With MACE-MPA-0 (machine-learned potential), we obtain for the lithium tantalum oxide LiTaO$_{2}$ [#194] a formation energy from the elements of -2.4 eV per atom. With optB88-vdW, we obtain for intermetallic PtAuNiGa [#129] (superlattice, 1/1 stacking) (remark: doubtful: it includes the strain energy of another functional's geometry) a formation energy from the elements of -0.2 eV per atom. Calculations on Co$_{2}$NbPt$_{2}$Ru$_{2}$Ta [#47] (superlattice, 1/1 stacking) with r2SCAN yield a formation energy from the elements of -0.4 eV per atom. Calculations on Ta2AsP [Pmm2] (2 + 2 superlattice) with LDA (remark: doubtful: it includes the strain energy of another functional's geometry) yield a formation energy from the elements of -0.8 eV per atom. With PBEsol, we obtain for intermetallic Sc$_{4}$RuCu$_{2}$Ga [#166] a formation energy from the elements of -0.5 eV per atom. With PBEsol, we obtain for intermetallic MnCoFe$_{2}$ [#123] (superlattice, 1/1 stacking) a formation energy from the elements of 0.1 eV per atom. Calculations on intermetallic HfScRu [#51] (superlattice, 2/2 stacking) with PET-OMAD-S (machine-learned potential) yield a formation energy from the elements of -0.4 eV per atom. Calculations on intermetallic Sr$_{2}$AgPdAu$_{8}$ [#187] (superlattice, 2/2 stacking) with MS-B86bl (remark: doubtful: it includes the strain energy of another functional's geometry) yield a formation energy from the elements of -0.5 eV per atom. With rev-vdW-DF2, we obtain for intermetallic CaMgLa$_{2}$Ga$_{8}$ [#115] (superlattice, 1/1 stacking) (remark: doubtful: it includes the strain energy of another functional's geometry) a formation energy from the elements of -0.4 eV per atom. Calculations on the yttrium lutetium lanthanum oxide YLuLa$_{6}$O$_{2}$ [#51] (superlattice, 2/2 stacking) with HSE06 yield a formation energy from the elements of -1.2 eV per atom. Calculations on GeHf$_{6}$N$_{2}$Sn [#38] (superlattice, 1/1 stacking) with MS0 (remark: doubtful: it includes the strain energy of another functional's geometry) yield a formation energy from the elements of -1.1 eV per atom. Calculations on Pd4TeS [P-6m2] (1 + 1 superlattice) with PBEsol yield a formation energy from the elements of -0.2 eV per atom. Calculations on AlPSi [#156] with HSE06 yield a formation energy from the elements of -0.4 eV per atom. With RPA@r²SCAN, we obtain for the chromium germanide Cr$_{3}$Ge [#194] a formation energy from the elements of 0.0 eV per atom. Calculations on AgHf2N [P63/mmc, hexagonal] with OFR2 yield a formation energy from the elements of -1.0 eV per atom. Calculations on the niobium platinum germanide NbPtGe [#62] with optB88-vdW (remark: doubtful: it includes the strain energy of another functional's geometry) yield a formation energy from the elements of -0.4 eV per atom. Calculations on TiNbC [P3m1] (1 + 1 superlattice) with RPA@r²SCAN yield a formation energy from the elements of -0.6 eV per atom. Calculations on IrPb2 [Fm-3m] with PET-OMAD-S (machine-learned potential) yield a formation energy from the elements of 0.2 eV per atom. With r2SCAN, we obtain for the lutetium bismuth oxide Lu$_{2}$BiO$_{2}$ [#139] a formation energy from the elements of -2.9 eV per atom. With r2SCAN, we obtain for intermetallic VCuAl [#129] a formation energy from the elements of -0.2 eV per atom. With r²SCAN+rVV10, we obtain for ordered Sn$_{0.5}$Ge$_{0.5}$S [#26] (superlattice, 3/3 stacking) a formation energy from the elements of -0.4 eV per atom. With RPA@r²SCAN, we obtain for AgInS$_{2}$ (silver indium disulfide) [#166] (remark: doubtful: it includes the strain energy of another functional's geometry) a formation energy from the elements of -0.6 eV per atom. Calculations on ordered Ba$_{0.5}$Sr$_{0.5}$At$_{2}$ [#164] (superlattice, 2/2 stacking) with rev-vdW-DF2 yield a formation energy from the elements of -1.7 eV per atom. Calculations on HfZrTiRuN4 [P2/m] (1 + 1 superlattice) with PBEsol yield a formation energy from the elements of -1.3 eV per atom. With RPA@r²SCAN, we obtain for CMoV [#164] (superlattice, 2/2 stacking) a formation energy from the elements of -0.3 eV per atom. With HSE06, we obtain for Mo2NiPt [P2/m] (4 + 4 superlattice) a formation energy from the elements of -0.1 eV per atom. Calculations on Hg$_{2}$MgSSe$_{4}$TeZn$_{3}$ [#8] (superlattice, 1/1 stacking) with r2SCAN yield a formation energy from the elements of -0.7 eV per atom. Calculations on the gadolinium zinc silicide GdZn$_{2}$Si$_{2}$ [#139] with PBEsol yield a formation energy from the elements of -0.4 eV per atom. Calculations on intermetallic Cu$_{3}$Ag$_{3}$In$_{2}$ [#166] (superlattice, 2/2 stacking) with SG4 yield a formation energy from the elements of 0.0 eV per atom. With vdW-DF, we obtain for the calcium hafnium antimonide CaHfSb$_{2}$ [#166] (remark: doubtful: it includes the strain energy of another functional's geometry) a formation energy from the elements of -0.8 eV per atom. Calculations on Hf4Ir3Rh3 [Cmmm] (1 + 1 superlattice) with r2SCAN yield a formation energy from the elements of -0.9 eV per atom. Calculations on the lithium copper aluminum selenide LiCuAl$_{2}$Se$_{4}$ [#82] with LDA (remark: doubtful: it includes the strain energy of another functional's geometry) yield a formation energy from the elements of -0.8 eV per atom.